| Formula | Symmetry | System | Method | Remark | Hole mass (harmonic mean over directions) [m_e] |
|---|---|---|---|---|---|
| RbAg2TlSe2 (rubidium silver thallium selenide) | C2/m | - | DFT (PBEsol) | doubtful: the gap is so narrow that the bands may be inverted | 0.422 |
| Ca2ZrSnO6 (calcium zirconium tin oxide) | Pm | - | DFT (PBEsol) | doubtful | 1.629 |
| Ag4HgGe2Te7 | Cc | - | DFT (r2SCAN) | doubtful: the gap is so narrow that the bands may be inverted | 0.114 |
| Na2TeF6 | P-31m | P-31m ordered phase, 33% dissimilar pairs | MS2 | doubtful | 3.172 |
| AsFCl2 | Cm | - | mTASK | - | 1.581 |
| Y2NiZnO6 (yttrium nickel zinc oxide) | R-3 | - | DFT (r2SCAN) | doubtful | 1.861 |
| wurtz-stannite MgCu2SiSe4 | - | - | BLYP | - | 0.442 |
| SnGe3O8 | C2/m | - | GLLB-SC | - | 1.456 |